First-principles data

1. LuB2, (11-20) film, about 10 Å thick, with Y for the outermost Lu: PBEsol average DOS within approximately ±0.2 eV of the Fermi level 0.445 states/eV per atom